Computed values

r²SCAN predicts that Co₅RuSc₆ (space group Immm) has an electric field gradient (EFG) V_zz at ruthenium nuclei of 1.07 ×10²¹ V/m², a η_Q(Ru) of 0.86, an abs(C_Q) for Ru of 11.9 MHz and a highest ν_NQR(Ru) of 3.22 MHz.
HSE06 gives Hf₃InN₂ (space group P6₃/mmc) a calculated fundamental gap including spin–orbit effects of 0.00 eV.